formula; symmetry; case; functional; work function [eV]
TaW; Fd3̄m, No. 227; (111) surface; DFT-r2SCAN; 3.77
Sr₂Ag₂Al; Immm, No. 71; (310) surface; DFT-r2SCAN; 3.06
La₃MgN; Pm3̄m, No. 221; (211) surface; r2SCAN+rVV10; 2.63
La₂SnTe; I4₁/amd, No. 141; (101) surface; r2SCAN+rVV10; 3.36
Fe₅AlSi₄; P4/mmm, No. 123; (105) surface, spin polarization neglected; DFT-r2SCAN; 4.89
CaAgZn; C2/m, No. 12; (201̄) surface; r2SCAN+rVV10; 2.96
Fe₂Pt₃Al; Cmmm, No. 65; (132) surface; DFT-r2SCAN; 4.92
Sc6Cu2O; P21/c; (010) surface; DFT-r2SCAN; 2.73
NbVP; Pnma, No. 62; (210) surface; DFT-r2SCAN; 4.31
Mg₄Al; Immm, No. 71; (017) surface; r2SCAN+rVV10; 3.76
Zr₅InPb₃; P6₃/mcm, No. 193; (101̄0) surface; DFT-r2SCAN; 4.20
UWC₂; Pnma, No. 62; (110) surface; DFT-r2SCAN; 3.57
Tc₅Si₃; I4/mcm, No. 140; (321) surface; DFT-r2SCAN; 4.58
NiAs-type vanadium phosphide; P6₃/mmc, No. 194; (101̄0) surface; r2SCAN+rVV10; 5.06
Y₂ZnSe; Cmcm, No. 63; (010) surface; DFT-r2SCAN; 3.18
Co₂SbO₆; P3̄1m, No. 162; (101̄1) surface; r2SCAN+rVV10; 6.70